DFT results

* SnSe (space group P213): r2SCAN ρ 5.72 g/cc, energy above the convex hull of competing phases 43 meV/atom, cohesive energy per atom 3.31 eV atom⁻¹ [experimental value: SnSe (Pnma): cohesive energy 619 kJ/mol, or 3.21 eV per atom (heats of formation); SnSe (orthorhombic, Pnma): density 6.18 g/cm³]